First-principles data

According to rev-vdW-DF2, the reaction 2 AlH3(N(CH3)3)(g) + MoO2Cl2(g) → Mo(s) + 2 AlCl(g) + N(CH3)3(g) + HCN(g) + 2 CO(g) + 7 H2(g) (remark: this method missed its lab check, putting depositions too far uphill) has an electronic reaction energy ΔEr of 7.41 eV, a Gibbs free energy of reaction at 200 °C and 1 bar partial pressure of each gas of -0.16 eV, a Gibbs free energy of reaction at 300 °C and 1 bar partial pressure of each gas of -1.50 eV and a Gibbs free energy of reaction at 400 °C and 1 bar partial pressure of each gas of -2.84 eV.
According to rev-vdW-DF2, the reaction Ru(EtCp)2(g) + 37 O3(g) → Ru(s) + 14 CO2(g) + 37 O2(g) + 9 H2O(g) (remark: this method missed its lab check, putting depositions too far uphill) has an electronic reaction energy ΔEr of -124.66 eV, a Gibbs free energy of reaction at 200 °C and 1 bar partial pressure of each gas of -139.33 eV, a Gibbs free energy of reaction at 300 °C and 1 bar partial pressure of each gas of -142.52 eV and a Gibbs free energy of reaction at 400 °C and 1 bar partial pressure of each gas of -145.63 eV.